{"formula": "PdGeSe₄", "sg": "P2/m", "case": "2D form, 2 layers", "xc": "HSE12s", "CBM depth below vacuum [eV]": 5.48}
{"formula": "ordered NiSe₀.₅S₁.₅", "case": "2D form", "xc": "GAM", "CBM depth below vacuum [eV]": 5.11}